Calculated properties

[HSE06 on r²SCAN geometries] non-crystalline InGaZnO₄, O atom (bonded to 2 In and 1 Zn; 2.82 Å from the defect) at interstitial H (charge -1; as H on metal; nearest metals Zn at 1.8 Å, In at 2.0 Å, Ga at 2.8 Å, Ga at 3.1 Å and In at 3.2 Å) (remark: such values missed their lab check; a learned potential made the glass; usually not the lowest form at this charge): quadrupole coupling C_Q of ¹⁷O = -3.10 MHz